Task: estimate the r²SCAN result for a Ga atom (neighbours O at 1.83, 1.86, 1.87 and 1.90 Å; nearest metal Zn at 3.16 Å; 2.92 Å from the defect) at interstitial H (charge +1; as a hydroxyl; nearest metals Ga at 2.4 Å, In at 2.6 Å, Zn at 2.7 Å, Zn at 2.7 Å and Ga at 2.9 Å) in InGaZnO4 (amorphous, quench rate = 3 K/ps) (remark: not checked against measurements; a learned potential made the glass; without the cell's charged background, about 0.2 eV higher per unit of positive charge; with the core hole its sign may differ).
Answer: initial-state Ga 1s binding energy relative to the average for gallium in the defect-free film 0.08 eV and Ga 1s binding energy shift without final-state effects, relative to the same atom in the absence of the defect -0.57 eV